Calculated properties

Crystal	Symmetry	Case	Method	Remark	Result
H loss from cyclo[CCH<sub>2</sub>CH<sub>2</sub>CHCHCH<sub>2</sub>CHCH]* to the surface, giving cyclo[CCH<sub>2</sub>CH<sub>2</sub>CHCCH<sub>2</sub>CHCH]* + H*, on Rh(100)	-	-	r2SCAN+rVV10//rev-vdW-DF2	not checked against measurements	reaction energy for separately adsorbed reactants and products -0.29 eV
gas-phase dissociative ionization e⁻ + BCl2(OtBu) → BCl(OtBu) + Cl⁺ + 2 e⁻	-	-	CCSD(T)//ωB97X-D3(BJ)	not checked against measurements	thermochemical reaction threshold ΔE(0 K) 17.94 eV
H interstitial in low-density amorphous InGaZnO<sub>4</sub> (5.53 g/cm³)	-	charge +1, as a hydroxyl whose O is bonded to In at 2.18 Å, In at 2.25 Å, with the next O 2.52 Å from H	DFT-r2SCAN	a learned potential made the glass; this method's wavenumbers just missed their lab check	harmonic ν(O-H) 3734 cm^-1; O–H bond distance 0.967 Å; Q<sub>B</sub>(H) 0.57 e
C	Fd-3m	Au on C's site, net spin 2 μB at charge -1 and 1 μB at charge -2	DFT-HSE06	such energies were too low in their lab check	vertical luminescence energy for conduction-band electron capture, initial defect charge -1 0.56 eV; vertical photoionisation energy for electron release from charge state -2 0.85 eV; vertical emission energy for recombination of a valence band hole with the defect in charge state -2 4.45 eV; vertical valence-band-to-defect transition energy, initial charge -1 4.74 eV
reaction Si(CH<sub>2</sub>SiH<sub>3</sub>)(OH)<sub>2</sub>-NHSiH<sub>3</sub> + HF + H<sub>3</sub>PO<sub>4</sub> (aq, Si-N cleavage, SiCN cluster model)	-	3 further explicit waters, etchant at 1 mol/L, its parts already together, associative path	ωB97M-V/SMD//B3LYP-D4	this method missed its lab check; ωB97M-V's Si-N barriers are far below those from measured etch rates	gas-phase electronic energy component of the Gibbs free energy of activation at 25 °C 32.1 kJ mol⁻¹; continuum solvation correction ΔΔG_solv to the free-energy barrier at 25 °C -64.3 kJ mol⁻¹; zero-point correction to the Gibbs free energy barrier at 25 °C 14.6 kJ mol⁻¹; ΔH<sub>therm</sub> contribution to ΔG‡(25 °C) -4.5 kJ mol⁻¹; entropic contribution (−TΔS‡) to the Gibbs free energy of activation at 25 °C 66.1 kJ mol⁻¹
bare β-Ga2O3(010)	-	C atom (bonded to 3 F and C; C-F 1.33 to 1.35 Å, C-C 1.55 Å) of intact adsorbed hexafluoroacetylacetone (enol), coverage 0.73 per nm²	r2SCAN ΔSCF on r2SCAN+rVV10 geometries	not checked against measurements; the surface is metastable, as it has a lower form; at best metastable, as a reacted form is lower; a bond of the surface opens	C 1s core-level shift with respect to the C atom of gaseous hexafluoroacetylacetone that is bonded to 3 F and C and lies 1.32, 1.34, 1.35 and 1.54 Å from its heavy neighbours -0.97 eV; initial-state part of the C 1s shift (relative to C bonded to 3 F and C in gaseous Hhfac, 1.32, 1.34, 1.35 and 1.54 Å from its heavy neighbours) 0.08 eV; final-state (screening) part of the C 1s shift (relative to C bonded to 3 F and C in gaseous Hhfac, 1.32, 1.34, 1.35 and 1.54 Å from its heavy neighbours) -1.05 eV
the second transition state in the aqueous cleavage of the Si-N bond of Si(NH2)2(OH)-NHSiH3 (a cluster model of silicon nitride) by water	-	4 further explicit waters, in pure water, associative path; at this point: 2 H transfers	ωB97M-V/SMD//B3LYP-D4	-	Wiberg bond order between the central Si and the leaving N 0.75; IAO atomic charge at the Si centre 1.75 e; IAO-derived partial atomic charge on the N being displaced -1.19 e
hydroxylated α-Al<sub>2</sub>O<sub>3</sub>(0001) slab carrying 15.3 bridging OH groups per square nanometer of surface	-	Co atom (in C2CoO2; bonded to 2 C, and to 2 O of the surface) of the adsorbed product of the step O-H* + CoCp(CO)2 → O-Co(CO)2* + CpH, coverage 0.73 per nm²	r2SCAN+rVV10	the product may have lower forms	minimum Co–C bond length 1.69 Å; d<sub>max</sub>(Co–C) 1.72 Å; shortest Co–O bond length to the surface 1.84 Å; d<sub>max</sub>(Co–O) to the surface 1.97 Å; vertical distance above the highest heavy atom of the adsorbate-free surface 1.4 Å
Ta<sub>2</sub>Si	I4/mcm, no. 140	unsupported 1.03-nm-thick nanosheet with (100) faces, made, 10 atomic layers, both faces Si-terminated	RPBE on rescaled r2SCAN geometries	-	DOS at E<sub>F</sub> 0.432 states/(eV atom)
amorphous Si3N4 with 4.3 NH2 and 4.3 NH per nm²	-	etch step (*N)2Si(OH)2 + H2O(g) + H2O(g) → (*N)Si(OH)3 + *NH + H2O(g) (H2O breaking the Si-N back bond, with a second H2O as the proton's relay; once the site has reacted with 1 H2O), at the Si that starts bonded to O at 1.65, O at 1.66, N at 1.74 and N at 1.74 Å, whose 1.74 Å bond breaks, 1.16 nm² cell	RPBE//r2SCAN+rVV10	not checked against measurements; one patch of a glass that a learned potential made; one site of one small amorphous model; the surface is metastable, as it has a lower form	combined adsorption energy E<sub>ads</sub> of both molecules in the pre-reaction complex (negative if favourable) -0.33 eV; reaction energy from separated reactants to separated products at the most favorable site found -1.17 eV
WSi2	I4/mmm	dissolved Ge, rich limits set by the pure elements or spontaneous vacancies, ignoring other compounds	DFT-r2SCAN	not checked against measurements; may not be converged with the cell's size; this route is in doubt	equilibrium E<sub>a</sub> for interstitial diffusion from the ground-state site, W-rich 9.21 eV; equilibrium E<sub>a</sub> for interstitial diffusion from the ground-state site, Si-rich 8.74 eV
(110)-oriented MgF<sub>2</sub> surface	-	ligand transfer F* + AlCl2(CH3) → Cl* + AlFCl(CH3), which hands Cl to a top Mg atom (originally bonded to 5 F), 1.58 nm² cell	rev-vdW-DF2//r2SCAN+rVV10	r2SCAN+rVV10 missed its lab check on barriers; no saddle was found; the ligand ends on another atom	intrinsic activation energy (relative to the adsorbed reactant) 2.09 eV
ZnSnO<sub>3</sub> glass	-	reaction Zn-O + H2 → Zn-H + H-O of one molecule with one Zn-O bond, at one 2.06 Å bond picked as typical, with the attacked Zn bonded to 5 O, and the leaving O to 2 Sn and 2 Zn at angles of 104°, 109° and 110° to the bond	PBE0-D3(BJ) on r2SCAN+rVV10 geometries	a learned potential made the glass; reducing the cations instead may be far more favourable; the attacked bond doesn't fully break	calculated HOMO–LUMO gap of the product cell at Γ 2.06 eV
a-InZnO (In:Zn = 5:1)	-	In atom (bonded to 6 O; 3.50 Å from the defect) at an O vacancy (charge +2; the missing O was bonded to 3 In and 1 Zn; nearest metals In at 2.2 Å, In at 2.3 Å, Zn at 2.7 Å, In at 2.7 Å and In at 3.4 Å)	HSE06 on r2SCAN geometries	such values missed their lab check, which had only other elements; a learned potential made the glass	¹¹⁵In quadrupolar coupling constant C_Q -86 MHz
a-InGaO (In:Ga = 1:2)	-	O atom (bonded to 2 In and 1 Ga at 1.84 to 2.18 Å), defect-free, quenched sample 8	HSE06 on r2SCAN geometries	such values missed their lab check; a learned potential made the glass	C_Q(¹⁷O) 6.07 MHz
polar orthorhombic HfO<sub>2</sub>	Pca2<sub>1</sub>, no. 29	strontium–hydrogen complex (Sr<sub>Hf</sub>–H<sub>i</sub>), charge -1, C1 symmetry, local vibrational mode: the 3rd highest of 3, a bend or wag of H across its bond to O	DFT-r2SCAN	the structure may be metastable in r2SCAN; may lie within the host's longitudinal optical band	harmonic vibrational frequency 826 cm^-1
bare Si0.5Ge0.5(100), with buckled dimers (p(2×2))	-	Sn atom (in C6H18N3Sn; bonded to 3 N, and to Ge of the surface) of reacted Sn(NMe2)4 (split into C6H18N3Sn (on Ge and Si) and C2H6N (on Si)), coverage 0.82 per nm²	r2SCAN ΔSCF on r2SCAN+rVV10 geometries	not checked against measurements; one random arrangement of the alloy; other products may be lower	core-level shift ΔE<sub>B</sub> of Sn 3d5/2 referenced to Sn bonded to 4 N in isolated TDMASn molecules -0.14 eV; initial-state part of the Sn 3d5/2 shift (relative to Sn bonded to 4 N in gaseous Sn(NMe2)4) 1.78 eV; final-state (screening) part of the Sn 3d5/2 shift (relative to Sn bonded to 4 N in gaseous Sn(NMe2)4) -1.92 eV
Si<sub>2</sub>N<sub>2</sub>O glass	-	reaction Si-N + CH3OH → Si-OCH3 + H-N of one molecule with one Si-N bond, at one 1.72 Å bond picked for a low transition state, with the attacked Si bonded to 1 O and 3 N, and the leaving N to 3 Si at angles of 87° and 122° to the bond	rev-vdW-DF2 on r2SCAN+rVV10 geometries	barely checked against measurements; a learned potential made the glass; probably about 0.2 eV too low, to judge by coupled cluster on molecules; the attacked bond doesn't fully break	saddle-point energy (isolated molecule + pristine glass taken as zero) 0.96 eV; activation energy E<sub>a</sub> from the lowest-energy pre-reaction state at the bond 0.99 eV
HfZrO<sub>4</sub>	Pc, no. 7	nitrogen-for-oxygen substitution, on the O site with 2 Hf + 1 Zr neighbours at a mean 2.11 Å, net spin 0 μB at charge +1 and 1 μB at charge 0	DFT-HSE06	a lower electronic state was found; one charge is never the lowest (negative U); one vibration describes it poorly; from an extrapolated curve; such values missed their lab check	HR factor, q = 0, starting at the q = +1 geometry 110
Au at the coincidence interface of Cu(111) with N-terminated WC-type TaN(0001)	-	one solute atom per 0.66 nm², matched at 4:3 surface cells, rotated by 30°, TaN strained by -0.6% and -0.6%	DFT-r2SCAN	this method missed its lab check; an idealized interface, with no sites tried inside the TaN; the fracture surfaces are metastable; the host has moments that may be an artifact	Δ(2γ_int) per solute atom in the Rice-Wang model, solute on the Cu fracture surface (negative = embrittling) -0.61 eV; W<sub>sep</sub>(segregated) − W<sub>sep</sub>(clean), solute on the Cu free surface -0.15 J m-2
diffusion of the pair of substitutional Al and a vacancy on Si sites along the (011) twin boundary in C54 TiSi2	-	with a the shortest axis and c the longest	RPBE	not checked against measurements	ΔE<sub>m</sub> ([100]) 0.97 eV; ΔE<sub>m</sub> ([01-1]) 0.88 eV; minimum migration barrier over directions, relative to the bulk value 0.17 eV; migration barrier in the easiest direction minus the bulk's, plus the segregation energy -0.25 eV
ZrN	Fm-3m	B trapped at a vacancy of N, B next to 6 Zr, including the vacancy's formation, B taken from α-rhombohedral B, removed N referred to the pure element	r2SCAN+rVV10 on rescaled r2SCAN geometries	not checked against measurements	solution energy without ZPE correction 2.38 eV
bare CoSi2(111), ending in a Si-Co-Si trilayer	-	ordered monolayer of the amine C18H39N (R-NH2 → RNH2*, R = octadecyl), 3.28 molecules per nm², 2 per cell	r2SCAN+rVV10 on rev-vdW-DF2 geometries	not checked against measurements	energy change per molecule on reaction of the gas with the uncoated surface (negative if energy is released) -2.42 eV; work function of the unfunctionalized surface 5.34 eV
HfSiO<sub>4</sub>	I4<sub>1</sub>/amd, no. 141	yttrium–hydrogen complex (Y<sub>Hf</sub>–H<sub>i</sub>), charge +1, spin 1/2, about C1 symmetry, nucleus: O with 1 Si at 1.60 Å and 2 Hf at 2.12 to 2.26 Å, 2.63 Å from the atom with the most spin	r2SCAN on HSE06 geometries	in a test radical the isotropic part was over 25% off the all-electron value	¹⁷O A<sub>iso</sub> -4.77 MHz; axial component of the ¹⁷O hyperfine tensor, (A∥ − A<sub>iso</sub>)/2 -9.12 MHz